Q: What does GGA-PBEsol give for the (010) surface of MnPt2Zn8 (Immm) (7.0 Å film) (remark: not the ground state)?
A: The net magnetic moment μ is 0.3 μB/atom.